Computed values

Co in P63/mmc, in shear on (0001) along [2-1-10], other stresses relaxed / PBEsol / true stress in shear at 1.4% strain 1.58 GPa / true stress in shear at 3.5% strain 3.87 GPa / true stress in shear at 7% strain 7.15 GPa / true stress in shear at 10.5% strain 9.41 GPa
ZrN (zirconium(III) nitride) in Fm3̄m, sheared along [11̄0] on (110), cell otherwise free to relax / r²SCAN (remark: past the first instability in r2SCAN) / true stress in shear at 14% strain 25.0 GPa / true stress in shear at 17.5% strain 26.3 GPa / true stress in shear at 18.8% strain 26.3 GPa / true stress in shear at 21% strain 26.2 GPa / true stress in shear at 24.5% strain 25.0 GPa
TiB2 in P6/mmm, AlB2-type structure, in shear on (0001) along [2-1-10], other stresses relaxed / RPBE / true stress in shear at 1.4% strain 3.45 GPa / true stress in shear at 3.5% strain 8.56 GPa / true stress in shear at 7% strain 16.7 GPa / true stress in shear at 10.5% strain 24.1 GPa / true stress in shear at 14% strain 30.4 GPa / true stress in shear at 17.5% strain 35.4 GPa
RuSi in Pm-3m, in shear on (123) along [11-1], other stresses relaxed / r²SCAN (remark: past the first instability in r2SCAN) / true stress in shear at 14% strain 16.5 GPa / true stress in shear at 17.5% strain 18.4 GPa / true stress in shear at 21% strain 19.3 GPa / true stress in shear at 24.5% strain 19.5 GPa / true stress in shear at 28% strain 18.8 GPa
BAs (boron monoarsenide) in F4̄3m, sheared along [11̄0] on (110), cell otherwise free to relax / PBEsol / true stress in shear at 21% strain 17.5 GPa / true stress in shear at 24.5% strain 18.9 GPa / true stress in shear at 28% strain 20.0 GPa / true stress in shear at 31.5% strain 20.9 GPa / true stress in shear at 35% strain 21.4 GPa / true stress in shear at 38.5% strain 21.9 GPa